Calculated properties

| crystal | case | functional | Mo 3d5/2 BE (vs. EF, one-point calibration to experiment) [eV] | ΔEB(Mo 3d5/2) relative to the substrate line [eV] |
|---|---|---|---|---|
| bare Mo(110) | surface Mo atom (bonded to 10 Mo, and to O of the adsorbate; level with the adsorbate-free surface's top heavy atom; one of 3 alike) beside intact adsorbed HCOOH, coverage 0.89 per nm² | RPBE ΔSCF on r²SCAN+rVV10 geometries | 227.83 | -0.07 |